According to HSE06+D3(BJ), a neutral interstitial oxygen atom in Pt$_5$S$_5$Se$_4$Te [P3m1] (45-atom cell, from the pure elements) (remark: doubtful: it includes the strain energy of another functional's geometry) has a ΔE$_f$ of -1.00 eV. According to DFT (LDA), a neutral Te vacancy in vacancy-ordered double perovskite Rb2TeI6 [P4/mnc] (36-atom cell, from the pure elements) (remark: doubtful: it includes the strain energy of another functional's geometry) has a ΔE$_f$ of 2.58 eV. According to optB86b-vdW, a neutral N interstitial in Ba2Mg6Ge3 [P31m] (33-atom cell, from the pure elements) (remark: doubtful: it includes the strain energy of another functional's geometry) has a ΔE$_f$ of -1.41 eV. According to PBEsol+D3(BJ), a neutral vacancy on the oxygen sublattice (site 2 of 10) in hilgardite-1A (Ca$_2$H$_2$B$_5$O$_{10}$Cl) [P1] (40-atom cell, from the pure elements) (remark: doubtful: it includes the strain energy of another functional's geometry) has a ΔE$_f$ of 6.45 eV. At the DFT-HSE06 level, a neutral vacancy on the indium sublattice (next to 4 S) in AgIn$_5$S$_4$Se$_4$ [P-42m] (28-atom cell, from the pure elements) (remark: doubtful: it includes the strain energy of another functional's geometry) shows a ΔE$_f$ of 4.98 eV. At the DFT-PBEsol level, a neutral gallium antisite on the arsenic site (next to 4 Ga) in Ga$_5$AlAs$_2$Sb$_4$ [Cm] (36-atom cell, from the pure elements) shows a ΔE$_f$ of 1.29 eV. According to DFT-PBEsol, a neutral vacancy on the barium sublattice (next to 3 Ir and 3 Zn) in Ba$_4$IrCuZn$_2$ [P-6m2] (32-atom cell, from the pure elements) (remark: doubtful) has a ΔE$_f$ of 2.20 eV. At the AM05 level, a neutral vacancy on the bromine sublattice (site 2 of 2) in Rb$_4$AuBr$_3$ [Cmmm] (32-atom cell, from the pure elements) (remark: doubtful: it includes the strain energy of another functional's geometry) shows a ΔE$_f$ of 4.52 eV. At the PET-MAD-S 1.6 (machine-learned potential) level, a neutral Ga-on-Sb antisite (site 2 of 6) in In7GaSb8 [Pmm2] (32-atom cell, from the pure elements) shows a ΔE$_f$ of 1.26 eV. According to OFR2, a neutral vacancy on the oxygen sublattice (next to 2 Pt and 1 Ru) in RuPtO$_4$ [P2$_1$/c] (24-atom cell, from the pure elements) (remark: doubtful: it includes the strain energy of another functional's geometry) has a ΔE$_f$ of 2.52 eV. According to r2SCAN+SOC, a neutral As vacancy (site 1 of 2) in Ga2Al2As3Sb [Cmm2] (32-atom cell, from the pure elements) (remark: doubtful: it includes the strain energy of another functional's geometry) has a ΔE$_f$ of 3.59 eV. At the DFT-PBEsol level, a neutral B interstitial in CaLa3Pd12 [P4/mmm] (32-atom cell, from the pure elements) shows a ΔE$_f$ of -1.36 eV.